DFT results

vacancy-ordered double perovskite Cs2PtI6, (111) facet, film thickness 13.0 Å by r²SCAN => ionisation energy 5.66 eV